Simulation summary

Within r2SCAN, Ba6Rh2Ag (P-31m, trigonal) is found to have a (ρλ)_max (worst transport axis) of 48.3 ×10⁻¹⁶ Ω m² and a degree of transport spin polarisation of -12 %.